CsScTe4 (space group C2/m) | r2SCAN+rVV10 | energy of formation -0.94 eV per atom
Ti6Au3Tl (space group P-6m2) | r2SCAN+rVV10 | energy of formation -0.03 eV per atom
Ti7O6N2 (space group No. 225) | r2SCAN | energy of formation -2.62 eV per atom
Bi5GaSi6O21 (space group No. 1) | B3LYP | energy of formation -2.24 eV per atom
LuBiO4 (space group I41/amd) | r2SCAN+rVV10 | energy of formation -2.03 eV per atom
Pd9Si2 (space group No. 62) | r2SCAN | energy of formation -0.45 eV per atom
Cd7TlP16 (space group P1) | r2SCANh | energy of formation -0.16 eV per atom
Ag9Cu3V4O16 (space group No. 1) | r2SCAN | energy of formation -1.30 eV per atom
KTi7C26S14 (space group No. 143) | r2SCAN+rVV10 | energy of formation -0.69 eV per atom
Mg4AlSbTe4 (space group No. 82) | r2SCAN+rVV10 | energy of formation -0.76 eV per atom
Al12O17 (space group No. 194) | r2SCAN | energy of formation -3.10 eV per atom
Sr4Bi6O13 (space group No. 38), no spin | HSE06 | energy of formation -1.77 eV per atom
MgVO2 (space group No. 166) | r2SCAN | energy of formation -2.60 eV per atom
Ba6In2O (space group No. 12) | r2SCAN+rVV10 | energy of formation -0.93 eV per atom
HgF2·H2O (space group No. 62) | r2SCAN+rVV10 | energy of formation -1.34 eV per atom
TaS2 (space group Ama2) | r2SCAN+rVV10 | energy of formation -1.20 eV per atom [measured: TaS2 (hexagonal): formation enthalpy -354 kJ/mol (298 K)]